DFT results

| compound | system | method | remark | stable charge with the Fermi level at the VBM of amorphous InGaZn4O7 [e] | stable charge with the Fermi level at the CBM of amorphous InGaZn4O7 [e] |
|---|---|---|---|---|---|
| interstitial-type O defect near the boundary of non-crystalline HfO2 on non-crystalline InGaZn4O7 | 3.3 Å into the amorphous InGaZn4O7 from interface 1, bonded to 1 O + 2 Zn at charge 0, bonded to 1 Hf + 3 Zn at charge -2 | hybrid DFT (HSE06) | one site in one model; shallow levels aren't counted; includes a wider rearrangement of the stack; the defect moves or rebonds away from this site; its depth differs with its charge | 0.00 | -2 |
| missing O atom with N added, near the boundary of amorphous Al2O3 on amorphous InGaZn4O7 | a-Al2O3 side of interface 1, d = 0.1 Å | hybrid DFT (HSE06) | one site in one model; shallow levels aren't counted; includes a wider rearrangement of the stack | 3 | -1 |